Calculated properties

- VSSe in P-6m2, spins ferromagnetic: WC density of states within about 0.2 eV of the Fermi level 0.519 states/eV per atom, spin polarisation near the Fermi level -25.11 %, largest spin moment on one atom 0.915 μB
- PdPt3SiGe3 in Pm, no. 6, +1.6% biaxial strain in the (010) plane: DFT (PBEsol) density of states within about 0.2 eV of the Fermi level 0.257 states/eV per atom, energy relative to the unstrained cell 4.864 meV/atom, mean in-plane stress, positive in tension 3.072 GPa
- MoReS4 in P-6m2: DFT-LDA density of states within about 0.2 eV of the Fermi level 0.611 states/eV per atom, largest spin moment on one atom 0.001 μB
- TaMoS2Se2, 2D slab: DFT-LDA density of states within about 0.2 eV of the Fermi level 0.604 states/eV per atom
- NbSnS2Se2 in P2/m, no. 10, -2.4% biaxial strain in the (100) plane: DFT-LDA density of states within about 0.2 eV of the Fermi level 0.465 states/eV per atom, mean in-plane stress, positive in tension -3.073 GPa
- Pb2ZrNbO6 in P4mm, no. 99, -1.2% biaxial strain in the (001) plane: r2SCAN meta-GGA density of states within about 0.2 eV of the Fermi level 0.259 states/eV per atom, energy relative to the unstrained cell 2.844 meV/atom, mean in-plane stress, positive in tension -2.495 GPa
- VFeIrGe in F-43m, no. 216, on the lattice of VFeCoGe: optB86b-vdW density of states within about 0.2 eV of the Fermi level 0.832 states/eV per atom, mean Fermi velocity 2.044 10⁵ m/s, spin polarisation near the Fermi level 82.05 %, largest spin moment on one atom 1.316 μB
- WV3Si2Ge2 in Pm, +3% shear strain between [010] and [100]: optB88-vdW density of states within about 0.2 eV of the Fermi level 0.650 states/eV per atom, energy relative to the unstrained cell -0.016 meV/atom, shear stress 0.072 GPa
- LiBiS3 in R-3c, no. 167: DFT (PBE) density of states within about 0.2 eV of the Fermi level 0.983 states/eV per atom
- TiNbCu2 in P4mm, no. 99, on the lattice of TiMoCu2: optB88-vdW density of states within about 0.2 eV of the Fermi level 0.671 states/eV per atom, mean Fermi velocity 3.068 10⁵ m/s
- TaMoC2 in Pmm2, no. 25, on the lattice of WMoC2: DFT (PBEsol) density of states within about 0.2 eV of the Fermi level 0.582 states/eV per atom, mean Fermi velocity 3.945 10⁵ m/s
- AuAg in Pm-3m: PBE+SOC density of states within about 0.2 eV of the Fermi level 0.290 states/eV per atom